{"compound": "Sn at the symmetric tilt GB in hcp Ru with boundary plane (11-24) and tilt axis [1-100]", "system": "substituting for Ru, 1.55 solute atoms per nm²", "method": "LAK + Landauer transport", "remark": "the same calculation in r2SCAN missed its lab check on pure metals' clean boundaries; may not be converged", "RA_doped − RA_clean [fΩ m²]": -0.046, "ASR (area-specific resistance) [fΩ m²]": 0.703, "mean electron reflectance [%]": 55.4, "G/A (Landauer) [×10¹⁵ S/m²]": 0.7882}
{"compound": "H-doped Σ5 (310)[001] symmetric tilt grain boundary in bcc W", "system": "interstitial, 1.26 solute atoms per nm²", "method": "LAK + Landauer transport", "remark": "the same calculation in r2SCAN missed its lab check on pure metals' clean boundaries; may not be converged", "RA_doped − RA_clean [fΩ m²]": 0, "ASR (area-specific resistance) [fΩ m²]": 1.28, "mean electron reflectance [%]": 49.6, "G/A (Landauer) [×10¹⁵ S/m²]": 0.3859}
{"compound": "Cu at the (114)[1-10] Σ9 STGB of fcc Rh", "system": "substituting for Rh, 0.82 solute atoms per nm²", "method": "LAK + Landauer transport", "remark": "the same calculation in r2SCAN missed its lab check on pure metals' clean boundaries; may not be converged", "RA_doped − RA_clean [fΩ m²]": 0.025, "ASR (area-specific resistance) [fΩ m²]": 0.424, "mean electron reflectance [%]": 50.4, "G/A (Landauer) [×10¹⁵ S/m²]": 1.187}
{"compound": "Ta at the grain boundary of a Σ5 (001) twist bicrystal of fcc Ir", "system": "substituting for Ir, 1.35 solute atoms per nm²", "method": "PBEsol + Landauer transport", "remark": "the same calculation in r2SCAN missed its lab check on pure metals' clean boundaries; may not be converged", "RA_doped − RA_clean [fΩ m²]": 0.070, "ASR (area-specific resistance) [fΩ m²]": 0.671, "mean electron reflectance [%]": 57.8, "G/A (Landauer) [×10¹⁵ S/m²]": 0.8617}
{"compound": "Al substituting for Cu at the Σ5 (310)[001] symmetric tilt grain boundary in θ-CuAl2", "system": "2.2 solute atoms per nm²", "method": "PBEsol + Landauer transport", "remark": "the same calculation in r2SCAN missed its lab check on pure metals' clean boundaries; may include another fault beside the boundary; the solute hardly binds there; the solute's site lies off the boundary plane; may not be converged", "RA_doped − RA_clean [fΩ m²]": 0.092, "ASR (area-specific resistance) [fΩ m²]": 0.539, "mean electron reflectance [%]": 34.0, "G/A (Landauer) [×10¹⁵ S/m²]": 0.6312}
{"compound": "molybdenum incorporated on nickel sites at the Σ9 symmetric tilt GB (plane (221), rotation axis [1-10]) in CsCl-type NiAl", "system": "1.35 solute atoms per nm²", "method": "PBEsol + Landauer transport", "remark": "the same calculation in r2SCAN missed its lab check on pure metals' clean boundaries; a lower structure may exist; may not be converged", "RA_doped − RA_clean [fΩ m²]": 0.14, "ASR (area-specific resistance) [fΩ m²]": 1.20, "mean electron reflectance [%]": 56.2, "G/A (Landauer) [×10¹⁵ S/m²]": 0.4672}
{"compound": "Ni at the Σ9 (111)/(-1-15)[1-10] asymmetric tilt grain boundary in fcc Cu", "system": "substituting for Cu, 1.0 solute atoms per nm²", "method": "LAK + Landauer transport", "remark": "the same calculation in r2SCAN missed its lab check on pure metals' clean boundaries; a lower structure may exist; the solute hardly binds there; the solute's site lies off the boundary plane; may not be converged", "RA_doped − RA_clean [fΩ m²]": 0.007, "ASR (area-specific resistance) [fΩ m²]": 0.153, "1 − T̄ for electrons incident from the (111) grain (T̄ = mean transmission probability) [%]": 14.2, "1 − T̄ for electrons incident from the (-1-15) grain (T̄ = mean transmission probability) [%]": 15.0, "G/A (Landauer) [×10¹⁵ S/m²]": 0.9571}
{"compound": "Mg at the Σ17 (530)[001] symmetric tilt grain boundary in bcc Mo", "system": "substituting for Mo, 1.15 solute atoms per nm²", "method": "r2SCAN + Landauer transport", "remark": "this method missed its lab check on pure metals' clean boundaries; may not be converged", "RA_doped − RA_clean [fΩ m²]": 0.073, "ASR (area-specific resistance) [fΩ m²]": 0.934, "mean electron reflectance [%]": 52.8, "G/A (Landauer) [×10¹⁵ S/m²]": 0.5652}
{"compound": "Mo substituting for Si at the (131) twin boundary in C54 TiSi2", "system": "1.37 solute atoms per nm², with a the shortest axis and c the longest", "method": "LAK + Landauer transport", "remark": "the same calculation in r2SCAN missed its lab check on pure metals' clean boundaries; may not be converged", "RA_doped − RA_clean [fΩ m²]": 0, "ASR (area-specific resistance) [fΩ m²]": 1.91, "mean electron reflectance [%]": 54.5, "G/A (Landauer) [×10¹⁵ S/m²]": 0.2859}